zircon-type scandium arsenate
functional: GGA-PBE
VRH shear modulus G: 67.15 GPa
Young's modulus E in the Hill approximation: 173.8 GPa
elastic modulus C11: 225.7 GPa
elastic modulus C12: 52.16 GPa
elastic modulus C13: 106.6 GPa
elastic modulus C33: 334.7 GPa

CuAu-ordered silver indium diselenide
functional: GGA-PBE
VRH shear modulus G: 13.78 GPa
Young's modulus E in the Hill approximation: 37.51 GPa
elastic modulus C11: 68.59 GPa
elastic modulus C12: 26.82 GPa
elastic modulus C13: 39.16 GPa
elastic modulus C33: 57.91 GPa

La2BiAlO6 (space group R-3)
functional: MACE-MPA-0 (machine-learned potential)
VRH shear modulus G: 36.62 GPa
Young's modulus E in the Hill approximation: 100.3 GPa
elastic modulus C11: 233.7 GPa
elastic modulus C12: 116.6 GPa
elastic modulus C13: 69.80 GPa
elastic modulus C33: 194.2 GPa

Ga2AlBN2P2 (space group Pm)
functional: GGA-PBEsol
VRH shear modulus G: 78.69 GPa
Young's modulus E in the Hill approximation: 197.7 GPa
maximum zone-centre vibrational frequency of the computational cell: 830.1 1/cm
mixing enthalpy with respect to Pmn21 GaAlNP and Pmn21 GaBNP: 65.45 meV atom⁻¹
ν_VRH: 0.256
calculated Vickers hardness (empirical relation): 11.88 GPa